Calculated properties

* zincite (ZnO), O vacancy neighboring the H interstitial (V_{O}–Hᵢ), charge +1, atom: O with 4 Zn at 1.91 to 2.02 Å, 3.2 Å from the defect: r²SCAN ΔSCF (remark: such values missed their lab check; the H fills the vacancy) ΔBE(O 1s) vs. defect-free bulk 0.59 eV, initial-state component of the oxygen 1s XPS chemical shift, referenced to the defect-free host 0.61 eV, final-state contribution to the O 1s core-level shift relative to the perfect crystal -0.02 eV
* SiO₂ layer on the (110) surface of silicon, O atom (bonded to 2 Si at 1.63 to 1.64 Å with an angle of 121°; 2.8 Å from the defect's centre; 2.1 Å into the amorphous SiO2 from the interface) at an O vacancy (charge 0; 2.5 Å into the amorphous SiO2 from the interface) in a stack: r²SCAN ΔSCF on HSE06 geometries (remark: atoms' shifts narrowly missed their lab check; one small model of the interface) O 1s core-level shift with respect to the mean binding energy in the interior of a-SiO₂ without the defect -0.78 eV